formula & system & theory & remark & result \\
\hline
aqueous cleavage of the Si-H bond of Si(SiH3)(CH3)(OH)-H (a cluster model of silicon with carbon) by F⁻ & associative attack at 1 molar etchant, with 3 more water molecules included explicitly & ωB97M-V/SMD//B3LYP-D4 & this method missed its lab check & electronic energy of the exit-channel complex relative to the separated-reactant asymptote -83.8 kJ/mol \\
the reaction Ti(N(CH3)2)2Cl* + AlH(CH3)2Cl* → Ti(N(CH3)2)2(CH3)Cl* + AlH(CH3)Cl* on Al-terminated Al3Ti(110) & - & r2SCAN+rVV10//rev-vdW-DF2 & the same calculation in rev-vdW-DF2 missed its lab check & barrier height from the separately adsorbed reactants 0.82 eV \\
Br/Al(110) with 6.7 Br atoms nm⁻² adsorbed on the originally clean surface & reaction HBr(g) → Br(surface) + 1/2 H2(g), 0.90 nm² slab cell & rev-vdW-DF2//r2SCAN+rVV10 & r2SCAN+rVV10 missed its lab check & avg. reaction energy, zero to current coverage -1.52 eV \\
[Cd(NH2OH)(H2O)5]2+ (solvent: water) & octahedral, singlet, ligand bound by 1 amine N, protonated at O on N; ligand, in any protonation state: hydroxylamine & B3LYP-D4/C-PCM with no outer waters & - & Cd–N(amine) bond length 2.337 Å; shortest Cd–O(water) distance 2.334 Å; longest Cd–OH2 bond length 2.371 Å \\
aqueous-phase complex formation equilibrium [Ru(H2O)6]³⁺ + NO3⁻ ⇄ [Ru(NO3)(H2O)5]²⁺ + H2O & ligand, in any protonation state: nitrate & ωB97M-V/C-PCM//B3LYP-D4 with no outer waters & the same calculation in ωB97M-V/SMD missed its lab check & log10 of the association constant at 25 °C 12.5 \\
amorphous mixed oxide of indium, gallium and zinc in the atomic proportions 1:1:2 & Ga atom (bonded to 4 O at 1.83 to 1.97 Å), melt-quench model no. 5, without defects & r2SCAN & such values missed their lab check; a learned potential made the glass & ⁷¹Ga quadrupole coupling constant (C_Q) 14.8 MHz; quadrupole asymmetry parameter η 0.83 \\
baddeleyite (zirconia) & vacancy on the O sublattice adjacent to H in an interstitial position (V(O)–H(i)), charge -2, spin 1/2, on the O site with 4 Zr at a mean 2.21 Å, about C1 symmetry, nucleus: Zr with 1 H at 1.98 Å and 6 O at 2.12 to 2.31 Å, 3.28 Å from the atom with the most spin & DD-PBE0 on HSE06 geometries & - & Voronoi spin population of the atom 0.141 electrons \\
a-Al2O3 (7.2 F/nm²) & surface Al atom (bonded to F and 4 O, and to F of the adsorbate; 3.5 Å below the adsorbate-free surface's top heavy atom) beside reacted NF3 (split into NO (with O from the slab, with no bond to the surface) and 3 × F (on Al)), surface coverage 0.90 nm⁻² & PBEsol ΔSCF on r2SCAN+rVV10 geometries & its lab check passed, but had no case like this; one small patch, and a learned potential made the glass; the surface is metastable, as it has a lower form; its calibration, in a metal, may not carry over; other products may be lower & Al 2p3/2 XPS binding energy referred to the vacuum level of the surface before adsorption and calibrated to a single measured peak 81.34 eV \\